First-principles data

crystal  symmetry  case  theory  remark  result  experiment
ordered Cu$_{2}$Cd$_{0.5}$Hg$_{0.5}$Cl$_{4}$  Amm2  -  SCAN+rVV10  -  hole effective mass (harmonic mean over directions) 1.279 m_0  -
CaCdPH  P6$_{3}$mc  -  WC  -  hole effective mass (harmonic mean over directions) 0.594 m_0  -
CoPTe  P2$_{1}$3  -  r²SCAN  -  hole effective mass (harmonic mean over directions) 0.335 m_0; arithmetic mean of the Voigt and Reuss shear moduli 105.4 GPa; E$_{VRH}$ 242.7 GPa; c$_{44}$ 88.71 GPa; polycrystalline transverse sound velocity 3.801 km/s  -
alpha-CF4  C2/c  at 0.5 GPa  DFT-LDA  doubtful  hole effective mass (harmonic mean over directions) 6.793 m_0  -
NaCaLaBr6  P3  -  GGA-PBEsol  doubtful  hole effective mass (harmonic mean over directions) 0.838 m_0  -
C$_{12}$H$_{12}$S$_{4}$  P2$_{1}$/c  P = 1 GPa  r2SCAN+D3(BJ)  -  hole effective mass (harmonic mean over directions) 0.765 m_0  -
SnSi5C6  R3  -  GGA-PBEsol  -  hole effective mass (harmonic mean over directions) 0.647 m_0  -
KAg$_{2}$PCl$_{6}$  R3  -  WC  doubtful  hole effective mass (harmonic mean over directions) 2.047 m_0  -
In5AlP5Sb  Pmm2  -2% uniaxial strain along [100]  r²SCAN  -  hole effective mass (harmonic mean over directions) 0.343 m_0; strain energy per atom 3.177 meV per atom; uniaxial stress (+ tensile, − compressive) -1.941 GPa  -
SnC$_{2}$N$_{2}$Se$_{2}$  P-1  lattice parameters set to SnC$_{2}$N$_{2}$S$_{2}$ values  rev-vdW-DF2  doubtful  hole effective mass (harmonic mean over directions) 0.578 m_0  -
SiO$_{2}$  C2/m  -  r²SCAN  -  hole effective mass (harmonic mean over directions) 2.064 m_0; arithmetic mean of the Voigt and Reuss shear moduli 164.7 GPa; E$_{VRH}$ 406.9 GPa; Voigt-Reuss-Hill Poisson ratio ν$_{VRH}$ 0.235; polycrystalline longitudinal sound velocity 10.81 km/s  SiO2 (amorphous): Young's modulus = 73 GPa (bulk), longitudinal speed of sound = 5.95 km/s; SiO2 (amorphous, fused silica): shear modulus = 32 GPa; SiO2 (amorphous, vitreous): Poisson's ratio = 0.17 (298 K)
AuTaBr$_{6}$  R-3  P = 4 GPa  GLLB-SC  doubtful  hole effective mass (harmonic mean over directions) 0.653 m_0  -
C$_{16}$H$_{11}$ClO  P1  (001) plane strained biaxially by -1%  rVV10  -  hole effective mass (harmonic mean over directions) 2.432 m_0; strain energy per atom 0.144 meV per atom; mean in-plane stress σ$_{∥}$ (positive = tensile) -0.255 GPa  -
tetragonal SrHfO$_{3}$  I4/mcm  under uniaxial strain of -1.5% in the [110] direction  DFT-LDA  doubtful  hole effective mass (harmonic mean over directions) 0.733 m_0  -
Ag$_{2}$SiSe$_{3}$  Cmc2$_{1}$  -  WC  -  hole effective mass (harmonic mean over directions) 0.674 m_0  -
Pb2CdSnSe4  R-3m  -  r²SCAN  -  hole effective mass (harmonic mean over directions) 0.261 m_0; arithmetic mean of the Voigt and Reuss shear moduli 23.83 GPa; E$_{VRH}$ 62.62 GPa; c$_{11}$ 84.57 GPa; c$_{12}$ 41.42 GPa  -
BeZn$_{2}$Se$_{2}$Te  P3m1  (10-10) plane strained biaxially by +1.5%  GGA-PBEsol  -  hole effective mass (harmonic mean over directions) 0.285 m_0; strain energy per atom 3.540 meV per atom; mean in-plane stress σ$_{∥}$ (positive = tensile) 1.746 GPa  -
BeGa$_{2}$Te$_{4}$  I-4  (001) plane strained biaxially by +2%  HSE  doubtful: the result may have an error that comes from the set-up or the analysis  hole effective mass (harmonic mean over directions) 0.334 m_0  -
SiSe$_{2}$  P-3m1  (0001) plane strained biaxially by +1.5%  PBEsol+D3(BJ)  -  hole effective mass (harmonic mean over directions) 0.393 m_0  -
Ag3GeF7  R3m  +1.5% uniaxial strain along [11-20]  GGA-PBEsol  doubtful  hole effective mass (harmonic mean over directions) 6.156 m_0  -
YSc6InN8  C2/m  +2% biaxial strain in the (001) plane  r²SCAN  -  hole effective mass (harmonic mean over directions) 0.425 m_0; strain energy per atom 11.58 meV per atom; mean in-plane stress σ$_{∥}$ (positive = tensile) 7.681 GPa  -
Ag$_{4}$CuCl$_{5}$  R3m  -  AM05  -  hole effective mass (harmonic mean over directions) 1.431 m_0  -
KNaZn$_{3}$O$_{4}$  Cm  (001) plane strained biaxially by +2.25%  GGA-PBEsol  doubtful  hole effective mass (harmonic mean over directions) 1.076 m_0  -
Mg$_{2}$NiO$_{4}$  Cmmm  lattice parameters set to Mg$_{2}$PdO$_{4}$ values  GGA-PBEsol  doubtful  hole effective mass (harmonic mean over directions) 3.381 m_0  -